Computed values

magnesium silver zinc selenide (MgAgZn2Se4) (Fmm2) was studied in DFT (LDA), where its electronic density of states near the Fermi level (within about 0.4 eV) equals 0.490 states/eV per atom.
Within OFR2, the Mg-Ag compound Mg4Ag3 (I4/mmm) (remark: doubtful: it includes the strain energy of another functional's geometry) is found to have a formation enthalpy of -0.17 eV atom⁻¹.
Within N12, TaW3S8 (P-6m2) (remark: doubtful: it includes the strain energy of another functional's geometry) is found to have a formation enthalpy of -0.86 eV atom⁻¹.
palladium sulfide (Pd3S) (Cmcm) ((010)-plane biaxial strain: +2%, cell clamped out of plane) was studied in MACE-MPA-0 (machine-learned potential), where its total energy per atom referenced to zero strain equals 8.115 meV per atom and its mean in-plane stress (negative in compression) equals 3.775 GPa.